Simulation summary

Within DFT-r2SCAN, LiTaO2 (P63/mmc) is found to have an average volume per atom of 9 Å3/atom.
NiCoAlO4 (Imma) was studied in r2SCAN+U, where its enthalpy of formation equals -2.0 eV/atom.